Computed values

lead hafnium sulfide PbHfS3 [Pnma, no. 62] / a learned potential, on slabs that it relaxed and DFT didn't / Wulff-averaged surface energy from slabs optimized by a machine learning interatomic potential without DFT relaxation 0.40 J/m^2 / relative area of the predominant {hkl} family on the equilibrium crystal shape (ECS), from MLIP-optimized slabs without DFT reoptimization 39 % / equilibrium morphology flatness from MLFF-optimised slabs without DFT re-optimisation 1.34 / elongation of the Wulff polyhedron based on surface slabs relaxed by a machine-learned force field instead of DFT 1.71 / sphericity Ψ of the Wulff construction from slabs optimized with a machine-learned interatomic potential and not with DFT 0.83
neodymium nickel silicide NdNiSi2 [Cmcm, no. 63], face: (0 1 0) / a learned potential, on slabs that it relaxed and DFT didn't / Wulff-averaged surface energy from slabs optimized by a machine learning interatomic potential without DFT relaxation 1.69 J/m^2 / relative area of the predominant {hkl} family on the equilibrium crystal shape (ECS), from MLIP-optimized slabs without DFT reoptimization 39 % / equilibrium morphology flatness from MLFF-optimised slabs without DFT re-optimisation 1 / elongation of the Wulff polyhedron based on surface slabs relaxed by a machine-learned force field instead of DFT 1.11 / sphericity Ψ of the Wulff construction from slabs optimized with a machine-learned interatomic potential and not with DFT 0.96 / area fraction of {010} facets in the Wulff shape (MLIP-relaxed slabs, no DFT relaxation) 0.0 %
Sc2Sb [P4/nmm] / a learned potential, on slabs that it relaxed and DFT didn't / Wulff-averaged surface energy from slabs optimized by a machine learning interatomic potential without DFT relaxation 1.24 J/m^2 / relative area of the predominant {hkl} family on the equilibrium crystal shape (ECS), from MLIP-optimized slabs without DFT reoptimization 38 % / equilibrium morphology flatness from MLFF-optimised slabs without DFT re-optimisation 1.12 / elongation of the Wulff polyhedron based on surface slabs relaxed by a machine-learned force field instead of DFT 1 / sphericity Ψ of the Wulff construction from slabs optimized with a machine-learned interatomic potential and not with DFT 0.93
Zn2Pr4P2O5 [R-3m, no. 166] / a learned potential, on slabs that it relaxed and DFT didn't / Wulff-averaged surface energy from slabs optimized by a machine learning interatomic potential without DFT relaxation 0.94 J/m^2 / relative area of the predominant {hkl} family on the equilibrium crystal shape (ECS), from MLIP-optimized slabs without DFT reoptimization 42 % / equilibrium morphology flatness from MLFF-optimised slabs without DFT re-optimisation 1.83 / elongation of the Wulff polyhedron based on surface slabs relaxed by a machine-learned force field instead of DFT 1 / sphericity Ψ of the Wulff construction from slabs optimized with a machine-learned interatomic potential and not with DFT 0.85
sodium copper oxide NaCuO2 [Cmcm, no. 63] / a learned potential, on slabs that it relaxed and DFT didn't / Wulff-averaged surface energy from slabs optimized by a machine learning interatomic potential without DFT relaxation 0.49 J/m^2 / relative area of the predominant {hkl} family on the equilibrium crystal shape (ECS), from MLIP-optimized slabs without DFT reoptimization 68 % / equilibrium morphology flatness from MLFF-optimised slabs without DFT re-optimisation 2.2 / elongation of the Wulff polyhedron based on surface slabs relaxed by a machine-learned force field instead of DFT 1.95 / sphericity Ψ of the Wulff construction from slabs optimized with a machine-learned interatomic potential and not with DFT 0.73
Re2Pd2Ag [P-3m1], face: (0 0 1) / a learned potential, on slabs that it relaxed and DFT didn't / Wulff-averaged surface energy from slabs optimized by a machine learning interatomic potential without DFT relaxation 2.20 J/m^2 / relative area of the predominant {hkl} family on the equilibrium crystal shape (ECS), from MLIP-optimized slabs without DFT reoptimization 36 % / equilibrium morphology flatness from MLFF-optimised slabs without DFT re-optimisation 1.48 / elongation of the Wulff polyhedron based on surface slabs relaxed by a machine-learned force field instead of DFT 1 / sphericity Ψ of the Wulff construction from slabs optimized with a machine-learned interatomic potential and not with DFT 0.90 / area fraction of {001} facets in the Wulff shape (MLIP-relaxed slabs, no DFT relaxation) 36 %
intermetallic NdMg2Ni [Cmcm, no. 63] / a learned potential, on slabs that it relaxed and DFT didn't / Wulff-averaged surface energy from slabs optimized by a machine learning interatomic potential without DFT relaxation 1.13 J/m^2 / relative area of the predominant {hkl} family on the equilibrium crystal shape (ECS), from MLIP-optimized slabs without DFT reoptimization 24 % / equilibrium morphology flatness from MLFF-optimised slabs without DFT re-optimisation 1.04 / elongation of the Wulff polyhedron based on surface slabs relaxed by a machine-learned force field instead of DFT 1 / sphericity Ψ of the Wulff construction from slabs optimized with a machine-learned interatomic potential and not with DFT 0.97
ErTl3TeO6 [R-3c, no. 167] / a learned potential, on slabs that it relaxed and DFT didn't / Wulff-averaged surface energy from slabs optimized by a machine learning interatomic potential without DFT relaxation 0.34 J/m^2 / relative area of the predominant {hkl} family on the equilibrium crystal shape (ECS), from MLIP-optimized slabs without DFT reoptimization 81 % / equilibrium morphology flatness from MLFF-optimised slabs without DFT re-optimisation 1 / elongation of the Wulff polyhedron based on surface slabs relaxed by a machine-learned force field instead of DFT 2.51 / sphericity Ψ of the Wulff construction from slabs optimized with a machine-learned interatomic potential and not with DFT 0.81
nickel zirconium sulfide NiZr2S4 [P-3m1, no. 164] / a learned potential, on slabs that it relaxed and DFT didn't / Wulff-averaged surface energy from slabs optimized by a machine learning interatomic potential without DFT relaxation 0.57 J/m^2 / relative area of the predominant {hkl} family on the equilibrium crystal shape (ECS), from MLIP-optimized slabs without DFT reoptimization 50 % / equilibrium morphology flatness from MLFF-optimised slabs without DFT re-optimisation 2.12 / elongation of the Wulff polyhedron based on surface slabs relaxed by a machine-learned force field instead of DFT 1 / sphericity Ψ of the Wulff construction from slabs optimized with a machine-learned interatomic potential and not with DFT 0.80
strontium scandium antimonide SrSc2Sb [Cmcm, no. 63] / a learned potential, on slabs that it relaxed and DFT didn't / Wulff-averaged surface energy from slabs optimized by a machine learning interatomic potential without DFT relaxation 0.75 J/m^2 / relative area of the predominant {hkl} family on the equilibrium crystal shape (ECS), from MLIP-optimized slabs without DFT reoptimization 47 % / equilibrium morphology flatness from MLFF-optimised slabs without DFT re-optimisation 2.1 / elongation of the Wulff polyhedron based on surface slabs relaxed by a machine-learned force field instead of DFT 1.01 / sphericity Ψ of the Wulff construction from slabs optimized with a machine-learned interatomic potential and not with DFT 0.83
yttrium scandium gallium bromide YScGaBr [P3m1, no. 156], face: (0 0 1) / a learned potential, on slabs that it relaxed and DFT didn't / Wulff-averaged surface energy from slabs optimized by a machine learning interatomic potential without DFT relaxation 0.42 J/m^2 / relative area of the predominant {hkl} family on the equilibrium crystal shape (ECS), from MLIP-optimized slabs without DFT reoptimization 40 % / equilibrium morphology flatness from MLFF-optimised slabs without DFT re-optimisation 1.5 / elongation of the Wulff polyhedron based on surface slabs relaxed by a machine-learned force field instead of DFT 1 / sphericity Ψ of the Wulff construction from slabs optimized with a machine-learned interatomic potential and not with DFT 0.90 / area fraction of {001} facets in the Wulff shape (MLIP-relaxed slabs, no DFT relaxation) 12 %